Calculated properties

1. CaNb2Ru3 (P4/mmm), Zr(Nb) center, substituted fraction x = 1/8: r²SCAN+rVV10 substitutional energy -0.72 eV
2. MgHf12In3 (P4/mmm), Zr(Hf) center (site 4 of 5), 8.33% Zr-doped: r²SCAN+SOC DOS near EF (about ±0.4 eV) 0.833 states/eV per atom
3. MgRu4FeGa2 (P4/mmm), Si(Ga) center (14-fold site), substituted fraction x = 1/8: DFT-r2SCAN (remark: not the ground state) DOS near EF (about ±0.4 eV) 0.762 states/eV per atom, electron spin polarization in an energy window around EF 22.20 %, cell spin magnetic moment 8.991 Bohr magnetons, maximum spin magnetic moment on a single atom 2.812 Bohr magnetons
4. Sc3AsSe2 (C2/m): PET-OMAD-S (machine-learned potential) GH 48.41 GPa, Hill Young's modulus EH 122.3 GPa, Poisson's ratio from the Hill-averaged bulk and shear moduli 0.264, longitudinal sound velocity vl (polycrystalline) 5.401 km s⁻¹, transverse sound velocity vt of the polycrystalline aggregate 3.061 km s⁻¹, Debye characteristic temperature from elastic data 375.2 K